First-principles data

With DFT-PBEsol, we obtain for CaAg₂CrO₅ (calcium silver chromium oxide) (I4/mcm) a density of 5.23 g/cm3 and a DOS(E_F) of 0.19 per eV per atom. With r2SCAN+rVV10, we obtain for HgSe₆S₂ (P1) (spin-restricted) a density of 5.20 g/cm3 and a cohesive energy of 2.51 eV atom⁻¹. With r2SCAN+rVV10, we obtain for Be₆BPO₄N₄ (Pmn2₁) a density of 3.19 g/cm3, a signed distance to the hull of all other phases (positive above) of 28 meV/atom and a cohesive energy of 6.10 eV atom⁻¹. Calculations on N₃SO₂F (Cc) with r2SCAN+rVV10 yield a density of 2.18 g/cm3, a signed distance to the hull of all other phases (positive above) of 343 meV/atom and a cohesive energy of 3.94 eV atom⁻¹. With DFT-r2SCAN, we obtain for zircon-type LuVO₄ (I4₁/amd) a density of 6.26 g/cm3, a signed distance to the hull of all other phases (positive above) of -207 meV/atom and a cohesive energy of 6.61 eV atom⁻¹. Measurements on it find a density of 6.23 g/cm³ (zircon type). Calculations on ScNb3Mo2N6 (P-6) with DFT-r2SCAN yield a density of 7.83 g/cm3, a signed distance to the hull of all other phases (positive above) of 62 meV/atom, a cohesive energy of 6.47 eV atom⁻¹ and a DOS(E_F) of 0.03 per eV per atom. With r2SCAN+rVV10, we obtain for NaSrP (sodium strontium phosphide) (P6̄2m) a density of 3.13 g/cm3, a signed distance to the hull of all other phases (positive above) of -85 meV/atom and a cohesive energy of 3.21 eV atom⁻¹. With DFT-r2SCAN, we obtain for YPd2P2 (I4/mmm) a density of 7.34 g/cm3, a signed distance to the hull of all other phases (positive above) of 46 meV/atom, a cohesive energy of 4.84 eV atom⁻¹ and a DOS(E_F) of 0.24 per eV per atom. Calculations on AgMg₂₆Se₂₆I (F4̄3m) with HSEsol yield a density of 3.43 g/cm3 and a signed distance to the hull of all other phases (positive above) of 51 meV/atom. With r2SCAN+rVV10, we obtain for Ta₂Se (tantalum selenide) (P4/nmm) a density of 12.94 g/cm3, a cohesive energy of 7.00 eV atom⁻¹ and a DOS(E_F) of 0.621 per eV per atom. With DFT-r2SCAN, we obtain for Ag₂AuF (silver gold fluoride) (R3m) a density of 11.58 g/cm3, a signed distance to the hull of all other phases (positive above) of -4 meV/atom and a DOS(E_F) of 0.16 per eV per atom. Calculations on SrBe₄O₅ (strontium beryllium oxide) (C2) with DFT-r2SCAN yield a density of 3.53 g/cm3, a signed distance to the hull of all other phases (positive above) of 26 meV/atom and a cohesive energy of 6.08 eV atom⁻¹. With DFT-r2SCAN, we obtain for Li3LaAs2 (Pmn21) a density of 4.18 g/cm3, a signed distance to the hull of all other phases (positive above) of 80 meV/atom and a cohesive energy of 3.50 eV atom⁻¹. Calculations on NiSc3O6 (P-1) with DFT-r2SCAN yield a density of 4.30 g/cm3, a signed distance to the hull of all other phases (positive above) of 36 meV/atom and a cohesive energy of 6.50 eV atom⁻¹. Calculations on Sr2CaTi3Si3 (P63/mcm) with DFT-r2SCAN yield a density of 3.36 g/cm3, a signed distance to the hull of all other phases (positive above) of 537 meV/atom, a cohesive energy of 3.85 eV atom⁻¹ and a DOS(E_F) of 0.09 per eV per atom. Calculations on Pd₂VO₆ (palladium vanadium oxide) (P4₂/mnm) with DFT-r2SCAN yield a density of 6.42 g/cm3, a signed distance to the hull of all other phases (positive above) of 48 meV/atom and a cohesive energy of 4.53 eV atom⁻¹.